{"formula": "In3BP4", "sg": "Imm2", "case": "-2.4% biaxial strain in the (001) plane", "xc": "r2SCAN meta-GGA", "electronic density of states near the Fermi level (within about 0.2 eV) [states/eV per atom]": 0.091, "strain energy per atom [meV/atom]": 7.896, "direction-averaged in-plane stress σip (positive for tension) [GPa]": -2.187}
{"formula": "hexagonal B₂Ta", "case": "+3.6% shear strain between [0001] and [11-20]", "xc": "r2SCAN-L", "electronic density of states near the Fermi level (within about 0.2 eV) [states/eV per atom]": 0.345, "mean carrier speed at the Fermi energy [10⁵ m/s]": 8.404, "strain energy per atom [meV/atom]": 7.889, "τ [GPa]": 7.577}
{"formula": "Ru₂Sc₃Zn₄", "sg": "C2/m", "xc": "r2SCAN+SOC", "electronic density of states near the Fermi level (within about 0.2 eV) [states/eV per atom]": 0.438}
{"formula": "CoGaRuV", "sg": "F-43m", "case": "on the lattice of RuFeCoGa", "xc": "GGA-PBEsol", "electronic density of states near the Fermi level (within about 0.2 eV) [states/eV per atom]": 0.902, "mean carrier speed at the Fermi energy [10⁵ m/s]": 1.828, "degree of spin polarisation around EF [%]": 77.35, "maximum local spin moment [μ_B]": 0.648}
{"formula": "LiNbRu₂", "sg": "Fm-3m", "xc": "DFT-LDA", "electronic density of states near the Fermi level (within about 0.2 eV) [states/eV per atom]": 0.814, "mean carrier speed at the Fermi energy [10⁵ m/s]": 3.782}
{"formula": "Al₂CuIr", "sg": "Cmme", "xc": "r2SCAN+SOC", "electronic density of states near the Fermi level (within about 0.2 eV) [states/eV per atom]": 0.076}
{"formula": "InH3", "sg": "R-3c", "case": "at 10 GPa", "xc": "GGA-PBEsol", "electronic density of states near the Fermi level (within about 0.2 eV) [states/eV per atom]": 0.035}
{"formula": "LaMnSiN", "sg": "P4/nmm", "case": "-3.6% uniaxial strain along [001], other dimensions held", "xc": "HSE06 hybrid DFT", "electronic density of states near the Fermi level (within about 0.2 eV) [states/eV per atom]": 0.300, "degree of spin polarisation around EF [%]": -27.37, "maximum local spin moment [μ_B]": 2.875}